Simulation summary

Formula	Symmetry	System	Theory	Remark	Result
Ba2CuZn	P63/mmc	-	DFT (PBEsol)	-	lowest optical phonon frequency at Γ (imaginary shown as negative) 14.30 cm⁻¹
RbNbS3	Cmc21	(010)-oriented surface, 18.2 Å film	DFT (PBEsol)	-	surface formation energy 0.13 J m-2
WMo3S3Se5	Pm	Sb-for-Se substitution (site 4 of 5), 1 in 10	r2SCAN+D3(BJ)	doubtful: the moment doesn't fit the electron count, so bands are partly filled on this k-mesh	calculated largest E_g near the Fermi energy 0.817 eV; calculated HOMO-LUMO energy gap ΔE_HL 0.000 eV
PdNi4Cu4	I4/mmm	(001)-oriented surface, 5.3 Å film	r2SCAN meta-GGA	-	surface formation energy 2.05 J m-2
TiHf2NbO8	Cmmm	-	HSE06 hybrid DFT	doubtful: it includes the strain energy of another functional's geometry	formation energy per atom -3.25 eV per atom
VTaC2	-	(100) slab, about 13 Å thick, with W for the outermost V	HSEsol	-	density of states within about 0.2 eV of the Fermi energy 0.349 states/eV per atom
Cu3SbTeSe3	Cm	-	DFT (PBEsol)	-	ρ 6.006 g/cm^3; mean nearest-neighbor separation 2.427 Å; a 8.104 Å; b-axis lattice constant 8.113 Å; c 6.980 Å; angle between the a and c axes of the conventional cell 125.4 °
WTiSi3C5	P3m1	B substituting for C (next to 1 Si and 3 Ti), 1 in 20	rev-vdW-DF2	doubtful: the cells may differ in a second way, such as a distortion that only some of them made, so their differences needn't come from the stated change	density of states within about 0.4 eV of the Fermi energy 0.241 states/eV per atom